With PET-OMat-S (machine-learned potential), we obtain for Ca₃SrO₄ in Pm-3m a ΔE_mix vs. Fm-3m SrO and Fm-3m CaO of 39.84 meV atom⁻¹.